Simulation summary

formula & space group & method & magnetization M [μ_B/atom] \\
\hline
InNb3Te2I6 & P3m1 & r2SCAN+rVV10 & 0.00 \\
Sn₅TiO₁₂ & Pc, No. 7 & HSE & 0.00 \\
Nb₃SnK₂O₉ & P3m1, No. 156 & GGA-PBEsol & 0.00 \\
monoclinic magnesium tungstate & - & r2SCANh & 0.00 \\